Calculated properties

1. La₂Mg₃Zn₃ (R3m): BEEF-vdW D(E) averaged from about 0.4 eV below to about 0.4 eV above E_F 0.478 states/eV per atom
2. BaTaRuAs2 (I-4m2), Sb substituting for As, 1 in 10: DFT (r2SCAN) D(E) averaged from about 0.4 eV below to about 0.4 eV above E_F 0.488 states/eV per atom
3. Te₂Y₆Zn (P6̄2m), neutral antisite Zn on the Te sublattice (ZnTe), periodic cell with 27 atoms: DFT (r2SCAN) D(E) averaged from about 0.4 eV below to about 0.4 eV above E_F 1.197 states/eV per atom
4. Ba2ScZrO6 (Fm-3m), Mo substituting for Zr, 1 in 4: MS0 (remark: doubtful) D(E) averaged from about 0.4 eV below to about 0.4 eV above E_F 0.493 states/eV per atom